DFT results

GGA-PBEsol gives TaPd3 [Pmmn, No. 59] a D(E) averaged from about 0.2 eV below to about 0.2 eV above EF of 0.529 states/eV per atom, a polycrystalline shear modulus in the Voigt-Reuss-Hill approximation of 83.42 GPa, a Young's modulus (Voigt–Reuss–Hill average) of 223.9 GPa, a Poisson's ratio νH in the Hill approximation of 0.342, an aggregate compressional wave velocity VP of 5.002 km/s and a vt (polycrystal) of 2.451 km/s.